Calculated properties

Within r²SCAN, an N-Si2Ga dangling bond near the polar GaN/Si₃N₄ interfaces (1.5 Å into the amorphous Si3N4 from interface 1, the Ga face, (0001), of GaN against Si3N4, total charge 0, reaction: N-H + H′2 → N-H′ + HH′) (remark: one path at one site in one model; not checked against measurements) is found to have an energy of the initial state with respect to a lone neutral passivated site and a free H₂ molecule of 0.82 eV, an energy of the transition state with respect to a lone neutral passivated site and a free H₂ molecule of 2.27 eV and an energy of the final state with respect to the neutral passivated site alone and a free H₂ molecule of 0.82 eV.
Within r2SCAN+rVV10//rev-vdW-DF2, AlHI₂ on the Al/Sc-terminated (111) surface of Al₃Sc (remark: the same calculation in rev-vdW-DF2 missed its lab check; some starts fell apart, so it may be short-lived) is found to have an Ead (negative = bound) of -2.29 eV and a formation energy relative to Al(s), HI(g) and H₂(g) of -3.74 eV.
Within ωB97M-V//ωB97X-D3(BJ), gaseous CoCp(CO)(PH3) (name: carbonyl(cyclopentadienyl)(phosphine)cobalt) is found to have a cobalt 3d content of the orbital vacated by vertical electron removal of 64 %, a carbon 2p content of the orbital vacated by vertical electron removal of 21 %, a hydrogen 1s content of the orbital vacated by vertical electron removal of 5 % and a r_rms of the orbital vacated on vertical ionisation of 1.5 Å.
Within transition-state theory on rev-vdW-DF2//r2SCAN+rVV10, the reaction O-H* + SiH3(NSi2H6) → O-SiH3* + disilazane on amorphous SiO₂ with a methylated surface, used as a model of SiOCH, having 2.8 Si-CH₃ and 1.4 OH per square nanometer (surface cell area 1.45 nm², p = 10 Pa) (remark: this method missed its lab check on sticking probabilities; one patch of a glass that a learned potential made; the slab may have a lower form) is found to have an activation energy for reaction out of the adsorbed state from the Arrhenius equation at 250 °C of 0.84 eV, a log k (base 10, k in s⁻¹) for the surface reaction from the adsorbed state at 250 °C of 3.1, a log10 of the rate constant of the reverse reaction in s⁻¹ at 250 °C of -0.4 and a log10 of the reactive sticking coefficient at 250 °C of -9.5.